DFT results

| Crystal | Space group | Case | Functional | Result |
|---|---|---|---|---|
| CaO6PbRu2 | P4/mmm | - | r2SCAN meta-GGA | net magnetic moment μ 0.4 Bohr magnetons per atom |
| H2NiO5S | C2/c | uniaxial strain ε = -1% along [001] | DFT (PBE) | largest single-site spin moment (m_max) 1.636 Bohr magnetons; strain-induced change in total energy 0.370 meV per atom; uniaxial stress (+ tensile, − compressive) -0.923 GPa |